a NbGa3(001) [I4/mmm]/GeTe(100) [Fm-3m] junction was studied in r2SCAN+rVV10, where its minimum distance across the interface d_min equals 2.66 Å and its interface dipole potential step ΔV equals -0.0461 eV.